Computed values

Crystal & Symmetry & Functional & Result \\
\hline
lead metagermanate & No. 148 & r2SCAN & m*$_{DOS}$,e 3.36 mₑ; m*$_e$ along the lightest axis 0.88 mₑ; m*$_e$ along the heaviest axis 0.98 mₑ; energy of the next band above the CBM at the same k-point, relative to the CBM 0.94 eV; m*$_{DOS}$,h 0.99 mₑ; m$_h$* along the lightest direction 0.62 mₑ \\
CaPbBr4 & P21212 & r2SCAN & m*$_{DOS}$,e 2.44 mₑ; m*$_e$ along the lightest axis 1.10 mₑ; m*$_e$ along the heaviest axis 1.61 mₑ; energy of the next band above the CBM at the same k-point, relative to the CBM 0.22 eV; m*$_{DOS}$,h 2.83 mₑ; m$_h$* along the lightest direction 1.17 mₑ \\
BaZn2ThO5 & P4/mmm & r2SCAN & m*$_{DOS}$,e 0.34 mₑ; m*$_e$ along the lightest axis 0.30 mₑ; m*$_e$ along the heaviest axis 0.45 mₑ; energy of the next band above the CBM at the same k-point, relative to the CBM 1.50 eV; m*$_{DOS}$,h 2.56 mₑ; m$_h$* along the lightest direction 0.75 mₑ \\
PbSnI$_4$ & No. 10 & r2SCAN & m*$_{DOS}$,e 0.43 mₑ; m*$_e$ along the lightest axis 0.27 mₑ; m*$_e$ along the heaviest axis 1.39 mₑ; energy of the next band above the CBM at the same k-point, relative to the CBM 0.71 eV; m*$_{DOS}$,h 1.22 mₑ; m$_h$* along the lightest direction 0.68 mₑ \\
germanium(II) bromide & No. 166 & r²SCAN+D4 & m*$_{DOS}$,e 0.55 mₑ; minimum interband spacing to the next-higher band over near-edge electron states 1.07 eV; m*$_e$ along the lightest axis 0.30 mₑ; m*$_e$ along the heaviest axis 2.15 mₑ; energy of the next band above the CBM at the same k-point, relative to the CBM 1.18 eV; m*$_{DOS}$,h 6.97 mₑ \\
AuCrSeS & No. 160 & r2SCAN & m*$_{DOS}$,e 2.20 mₑ; m*$_e$ along the lightest axis 0.59 mₑ; m*$_e$ along the heaviest axis 0.73 mₑ; energy of the next band above the CBM at the same k-point, relative to the CBM 0.84 eV; m*$_{DOS}$,h 0.95 mₑ; m$_h$* along the lightest direction 0.50 mₑ \\
Li2In2GeSe6 & Cc & r²SCAN+rVV10 & m*$_{DOS}$,e 0.34 mₑ; m*$_e$ along the lightest axis 0.33 mₑ; m*$_e$ along the heaviest axis 0.36 mₑ; energy of the next band above the CBM at the same k-point, relative to the CBM 0.49 eV; m*$_{DOS}$,h 1.70 mₑ; m$_h$* along the lightest direction 0.94 mₑ \\
BiI$_2$Br & No. 71 & r²SCAN+D4 & m*$_{DOS}$,e 1.19 mₑ; minimum interband spacing to the next-higher band over near-edge electron states 2.07 eV; m*$_e$ along the lightest axis 0.07 mₑ; energy of the next band above the CBM at the same k-point, relative to the CBM 2.26 eV; m*$_{DOS}$,h 2.73 mₑ; minimum VB1–VB2 splitting over states near the VBM 0.18 eV \\
Sr$_3$PbS$_4$ & No. 139 & r2SCAN & m*$_{DOS}$,e 0.63 mₑ; m*$_e$ along the lightest axis 0.19 mₑ; m*$_e$ along the heaviest axis 2.10 mₑ; energy of the next band above the CBM at the same k-point, relative to the CBM 0.28 eV; m*$_{DOS}$,h 0.93 mₑ; m$_h$* along the lightest direction 0.20 mₑ \\
zinc phosphorus triselenide & No. 148 & r2SCAN & m*$_{DOS}$,e 0.25 mₑ; m*$_e$ along the lightest axis 0.15 mₑ; m*$_e$ along the heaviest axis 0.75 mₑ; energy of the next band above the CBM at the same k-point, relative to the CBM 0.75 eV; m*$_{DOS}$,h 3.39 mₑ; m$_h$* along the lightest direction 0.50 mₑ \\
copper zinc silicon selenide & No. 82 & r2SCAN & m*$_{DOS}$,e 0.14 mₑ; m*$_e$ along the lightest axis 0.15 mₑ; m*$_e$ along the heaviest axis 0.15 mₑ; energy of the next band above the CBM at the same k-point, relative to the CBM 0.91 eV; m*$_{DOS}$,h 1.51 mₑ; m$_h$* along the lightest direction 0.79 mₑ \\
AgAuCl2 & C2/m & r2SCAN & m*$_{DOS}$,e 0.57 mₑ; m*$_e$ along the lightest axis 0.28 mₑ; m*$_e$ along the heaviest axis 0.96 mₑ; energy of the next band above the CBM at the same k-point, relative to the CBM 3.24 eV; m*$_{DOS}$,h 2.89 mₑ; m$_h$* along the lightest direction 0.80 mₑ \\
thallium bismuth disulfide & No. 166 & r²SCAN+rVV10 & m*$_{DOS}$,e 0.24 mₑ; m*$_e$ along the lightest axis 0.19 mₑ; m*$_e$ along the heaviest axis 0.25 mₑ; energy of the next band above the CBM at the same k-point, relative to the CBM 1.51 eV; m*$_{DOS}$,h 0.23 mₑ; m$_h$* along the lightest direction 0.22 mₑ \\
RbZnP & No. 129 & r²SCAN+rVV10 & m*$_{DOS}$,e 0.40 mₑ; m*$_e$ along the lightest axis 0.17 mₑ; m*$_e$ along the heaviest axis 2.39 mₑ; energy of the next band above the CBM at the same k-point, relative to the CBM 1.01 eV; m*$_{DOS}$,h 2.01 mₑ; m$_h$* along the lightest direction 0.34 mₑ \\
LiCaSb & No. 62 & r²SCAN+rVV10 & m*$_{DOS}$,e 0.89 mₑ; m*$_e$ along the lightest axis 0.25 mₑ; m*$_e$ along the heaviest axis 1.07 mₑ; energy of the next band above the CBM at the same k-point, relative to the CBM 0.59 eV; m*$_{DOS}$,h 0.35 mₑ; m$_h$* along the lightest direction 0.15 mₑ \\
NaTlO$_2$ & No. 166 & r2SCAN & m*$_{DOS}$,e 0.26 mₑ; m*$_e$ along the lightest axis 0.26 mₑ; m*$_e$ along the heaviest axis 0.29 mₑ; energy of the next band above the CBM at the same k-point, relative to the CBM 4.82 eV; m*$_{DOS}$,h 5.33 mₑ; m$_h$* along the lightest direction 2.06 mₑ \\
PtGeTe & No. 29 & r²SCAN+rVV10 & m*$_{DOS}$,e 0.79 mₑ; m*$_e$ along the lightest axis 0.38 mₑ; m*$_e$ along the heaviest axis 0.80 mₑ; energy of the next band above the CBM at the same k-point, relative to the CBM 0.44 eV; m*$_{DOS}$,h 0.70 mₑ; m$_h$* along the lightest direction 0.18 mₑ \\
KAuTe$_2$ & No. 127 & r²SCAN+rVV10 & m*$_{DOS}$,e 4.89 mₑ; m*$_e$ along the lightest axis 0.24 mₑ; m*$_e$ along the heaviest axis 2.81 mₑ; energy of the next band above the CBM at the same k-point, relative to the CBM 0.02 eV; m*$_{DOS}$,h 3.08 mₑ; m$_h$* along the lightest direction 0.74 mₑ \\
YSI & No. 59 & r²SCAN+D4 & m*$_{DOS}$,e 3.53 mₑ; minimum interband spacing to the next-higher band over near-edge electron states 0.03 eV; m*$_e$ along the lightest axis 1.06 mₑ; m*$_e$ along the heaviest axis 3.64 mₑ; energy of the next band above the CBM at the same k-point, relative to the CBM 0.14 eV; m*$_{DOS}$,h 2.07 mₑ \\
CaMnZnAs2 & P3m1 & r2SCAN & m*$_{DOS}$,e 2.01 mₑ; m*$_e$ along the lightest axis 0.53 mₑ; m*$_e$ along the heaviest axis 4.38 mₑ; energy of the next band above the CBM at the same k-point, relative to the CBM 0.21 eV; m*$_{DOS}$,h 0.55 mₑ; m$_h$* along the lightest direction 0.28 mₑ \\
RbTlBi$_2$S$_4$ & No. 166 & r2SCAN & m*$_{DOS}$,e 0.35 mₑ; m*$_e$ along the lightest axis 0.19 mₑ; m*$_e$ along the heaviest axis 1.86 mₑ; energy of the next band above the CBM at the same k-point, relative to the CBM 0.49 eV; m*$_{DOS}$,h 1.80 mₑ; m$_h$* along the lightest direction 0.95 mₑ \\
alpha-zirconium nitride iodide & - & r2SCAN & m*$_{DOS}$,e 1.25 mₑ; electron effective mass along the lightest direction (r2SCAN) 0.31 mₑ; energy of the next band above the CBM at the same k-point, relative to the CBM 1.80 eV; m*$_{DOS}$,h 0.70 mₑ; m$_h$* along the lightest direction 0.19 mₑ; hole effective mass in the heaviest direction 1.76 mₑ \\
Ba$_3$SnS$_4$ & No. 160 & r²SCAN+rVV10 & m*$_{DOS}$,e 2.20 mₑ; m*$_e$ along the lightest axis 0.75 mₑ; m*$_e$ along the heaviest axis 0.93 mₑ; energy of the next band above the CBM at the same k-point, relative to the CBM 0.11 eV; m*$_{DOS}$,h 0.41 mₑ; m$_h$* along the lightest direction 0.36 mₑ \\
Ag$_2$Hg$_7$P$_8$Br$_6$ & No. 12 & r2SCAN & m*$_{DOS}$,e 1.00 mₑ; m*$_e$ along the lightest axis 0.37 mₑ; m*$_e$ along the heaviest axis 2.52 mₑ; energy of the next band above the CBM at the same k-point, relative to the CBM 0.96 eV; m*$_{DOS}$,h 1.59 mₑ; m$_h$* along the lightest direction 0.44 mₑ \\